| formula | space group | system | theory | remark | result |
|---|---|---|---|---|---|
| cubic boron monoarsenide | F-43m, #216 | carbon–vacancy defect pair (CAs–VB), charge 0, C3v symmetry, local vibrational mode: the 3rd highest of 5, mostly of atoms other than the defect's C, 2-fold degenerate, in a phonon gap | r²SCAN | its lab check passed, but had no case like this; a nearby empty level may soften the modes too much; another spin is lower in r2SCAN | harmonic wavenumber ν̃ 503 1/cm; harmonic vibrational frequency (64-site supercell, single k-point) 533 1/cm |
| ZrO2 with the monoclinic P21/c structure, Nd acceptors on 6.25% of the cation sublattice, O-site vacancies (1.56%) providing charge compensation | - | lattice-matched to the polar phase's (001) plane under -2% biaxial strain, own minimum-energy orientation, cation disorder from a single Zr30Nd2O63 SQS | LDA | not checked against measurements; 4f levels left out | calculated band gap Eg (counting any defect levels) 3.5 eV |